First-principles data

compound & case & functional & remark & shortest N–Ta bond length [Å] & maximum bond distance r$_{max}$(N–Ta) [Å] & substrate–adsorbate bond distance d(N–Si) [Å] \\
\hline
distorted form of the adsorbate-free c-TaN(100) surface & surface N atom (bonded to 4 Ta, and to Si of the adsorbate; 0.3 Å above the adsorbate-free surface's top heavy atom) beside reacted SiHMe3 (split into C3H9Si (on N) and H (on Ta)), coverage = 0.65/nm2 & r2SCAN+rVV10 & the thin slab distorts; the surface is metastable, as it has a lower form; other products may be lower & 2.22 & 2.34 & 1.78 \\